Task: estimate the rev-vdW-DF2 result for the reaction Al(C2H5)Cl2* → AlCl2* + C2H5* on Al/Ru-terminated RuAl(110) (remark: this method puts whole depositions too far uphill).
Answer: energy of reaction with all species adsorbed separately 0.04 eV

Q: What does rev-vdW-DF2 give for bond scission in SiH₃Cl* yielding SiH₂Cl* + H* on Si-terminated NbSi₂(10-12) after adsorption of an additional 13.7 Si atoms nm⁻² (periodic surface cell of 1.53 square nanometres) (remark: not checked against measurements; the surface itself rearranges; the layer has a lower arrangement that the search missed)?
A: The energy of reaction with all species adsorbed separately is -0.84 eV.